First-principles data

Task: estimate the r2SCAN+rVV10 result for the (10$\bar{1}$1) NiAs-type RhTe surface.
Answer: surface energy σ 0.65 J/m2

Q: What does r2SCAN+U+rVV10 give for VNbO$_5$ (space group P4/n, No. 85)?
A: The calculated minimum direct band gap is 2.43 eV.

Q: What does G0W0 from r2SCAN (with r2SCAN's spin-orbit coupling added) give for GaSi2As (space group Pmn21)?
A: The calculated lowest direct G₀W₀ quasiparticle gap including SOC is 1.56 eV and the calculated difference between the direct and fundamental band gaps (G0W0+SOC) is 0.07 eV.

Q: What does r2SCAN+rVV10 give for the (10-12) surface of TiSeS (space group P63mc) (remark: may be polar)?
A: The surface energy σ is 0.66 J/m2.

Task: estimate the DFT-r2SCAN result for Al$_2$NaO$_2$N (space group P6$_3$/mmc, No. 194).
Answer: D$_{calc}$ 3.77 g/cm³, formation energy with respect to competing phases 86 meV per atom and crystal binding energy relative to isolated atoms 5.46 eV atom⁻¹

Task: estimate the DFT-HSE06 result for Y3Bi5O12 (space group I-43m).
Answer: calculated VBM–CBM gap 3.89 eV

Task: estimate the r2SCAN+rVV10 result for Ti$_9$S$_{10}$ (space group P6$_3$/mmc, No. 194).
Answer: E$_{exfol}$ 27.5 meV/Å² and exfoliation energy without dispersion correction 6 meV/Å²

Task: estimate the DFT-r2SCAN result for Hg$_6$SiAs$_2$S$_2$F$_6$ (space group P3m1, No. 156).
Answer: ε$_∞$ (r2SCAN) 4.84

Task: estimate the DFT-r2SCAN result for AlCo$_6$Fe$_5$ (space group Immm, No. 71).
Answer: maximum local magnetic moment 3.10 Bohr magnetons, saturation magnetisation μ_0M_s 2.11 T, abs(P(E$_F$)) 48 % and FM stabilisation energy against the most favourable competing order 194 meV per magnetic atom

Q: What does DFT-r2SCAN give for CoFeWTaGeSi (space group Pmm2, No. 25)?
A: The bulk modulus K is 226 GPa.

Q: What does DFT-r2SCAN give for Sn$_2$BF$_7$ (space group Pnma, No. 62)?
A: The G-modulus is 4 GPa and the Young's modulus of elasticity is 12 GPa.

Q: What does DFT-r2SCAN give for Cu$_3$SrLi$_4$F$_{12}$ (space group Im$\bar{3}$, No. 204)?
A: The bulk modulus K is 75 GPa.

Q: What does DFT-r2SCAN give for the (311) Pd$_2$ScSb surface (space group Fm$\bar{3}$m, No. 225)?
A: The surface energy σ is 1.07 J/m2.

Task: estimate the DFT-r2SCAN result for Li$_9$N$_2$Br$_3$ (space group R$\bar{3}$c, No. 167).
Answer: net spin moment 0.00 μ_B/atom

Task: estimate the DFT-r2SCAN result for the (100) surface of KNaLa2V2O8 (space group P4mm).
Answer: surface energy σ 0.96 J/m2

Q: What does r2SCAN+rVV10 give for LiVO$_4$H$_2$ (space group C2/c, No. 15)?
A: The calculated VBM–CBM gap is 3.23 eV.